Computed values

| formula | space group | functional | net magnetization [μB/atom] |
|---|---|---|---|
| rhombohedral Be₃Sb₂P₄ | R3̄m, no. 166 | r²SCAN+rVV10 | 0.00 |